First-principles data

crystal  space group  method  result
Sc2ZrPd3  #65  DFT-r2SCAN  ωp 5.39 eV; rms band velocity at the Fermi level 4.97 ×10⁵ m/s; figure of merit ρ0λ 8.99 ×10⁻¹⁶ Ω m²; minimum plasma frequency 4.87 eV; max. plasma freq. 5.65 eV; ρλ product along the best axis 8.15 ×10⁻¹⁶ Ω m²
CsPuCl14  #5  r2SCAN+rVV10  ωp 1.87 eV; rms band velocity at the Fermi level 3.69 ×10⁵ m/s; figure of merit ρ0λ 90.2 ×10⁻¹⁶ Ω m²; max. plasma freq. 3.23 eV; ρλ product along the best axis 31.6 ×10⁻¹⁶ Ω m²; transport spin polarisation -32 %
La6SbAs2Te3  #12  r2SCAN+rVV10  ωp 2.90 eV; rms band velocity at the Fermi level 4.91 ×10⁵ m/s; figure of merit ρ0λ 30.5 ×10⁻¹⁶ Ω m²; minimum plasma frequency 2.60 eV; max. plasma freq. 3.06 eV; ρλ product along the best axis 27.9 ×10⁻¹⁶ Ω m²
Y5CN4  #166  DFT-r2SCAN  ωp 1.80 eV; rms band velocity at the Fermi level 3.52 ×10⁵ m/s; figure of merit ρ0λ 56.2 ×10⁻¹⁶ Ω m²; minimum plasma frequency 0.40 eV; max. plasma freq. 2.19 eV; ρλ product along the best axis 38.2 ×10⁻¹⁶ Ω m²
Ni2Rh2AsP  #99  DFT-r2SCAN  ωp 3.34 eV; rms band velocity at the Fermi level 6.46 ×10⁵ m/s; figure of merit ρ0λ 29.7 ×10⁻¹⁶ Ω m²; minimum plasma frequency 2.94 eV; max. plasma freq. 3.52 eV; ρλ product along the best axis 27.1 ×10⁻¹⁶ Ω m²
AgAu2Zn8  #71  DFT-r2SCAN  ωp 7.09 eV; rms band velocity at the Fermi level 11.9 ×10⁵ m/s; figure of merit ρ0λ 12.1 ×10⁻¹⁶ Ω m²; minimum plasma frequency 6.46 eV; max. plasma freq. 7.66 eV; ρλ product along the best axis 11.1 ×10⁻¹⁶ Ω m²
Mg2Pd3Sn3  #193  DFT-r2SCAN  ωp 5.11 eV; rms band velocity at the Fermi level 7.53 ×10⁵ m/s; figure of merit ρ0λ 15.2 ×10⁻¹⁶ Ω m²; minimum plasma frequency 4.87 eV; max. plasma freq. 5.23 eV; ρλ product along the best axis 14.8 ×10⁻¹⁶ Ω m²
Sr3AgGa  #63  r2SCAN+rVV10  ωp 3.00 eV; rms band velocity at the Fermi level 3.95 ×10⁵ m/s; figure of merit ρ0λ 24.5 ×10⁻¹⁶ Ω m²; minimum plasma frequency 2.78 eV; max. plasma freq. 3.20 eV; ρλ product along the best axis 21.4 ×10⁻¹⁶ Ω m²
La2CoRh4P3  P-4m2  DFT-r2SCAN  ωp 2.57 eV; rms band velocity at the Fermi level 2.72 ×10⁵ m/s; figure of merit ρ0λ 23.2 ×10⁻¹⁶ Ω m²; minimum plasma frequency 1.46 eV; max. plasma freq. 2.97 eV; ρλ product along the best axis 17.9 ×10⁻¹⁶ Ω m²
Sc3Hf2TaN6  C2/m  DFT-r2SCAN  ωp 5.79 eV; rms band velocity at the Fermi level 7.23 ×10⁵ m/s; figure of merit ρ0λ 11.2 ×10⁻¹⁶ Ω m²; minimum plasma frequency 5.26 eV; max. plasma freq. 6.08 eV; ρλ product along the best axis 10.5 ×10⁻¹⁶ Ω m²
W2Rh9Ga  #123  DFT-r2SCAN  ωp 4.50 eV; rms band velocity at the Fermi level 4.51 ×10⁵ m/s; figure of merit ρ0λ 11.5 ×10⁻¹⁶ Ω m²; minimum plasma frequency 3.74 eV; max. plasma freq. 4.83 eV; ρλ product along the best axis 10.0 ×10⁻¹⁶ Ω m²
La12Ga6C  R-3  DFT-r2SCAN  ωp 1.36 eV; rms band velocity at the Fermi level 1.89 ×10⁵ m/s; figure of merit ρ0λ 53.9 ×10⁻¹⁶ Ω m²; minimum plasma frequency 1.33 eV; max. plasma freq. 1.42 eV; ρλ product along the best axis 51.6 ×10⁻¹⁶ Ω m²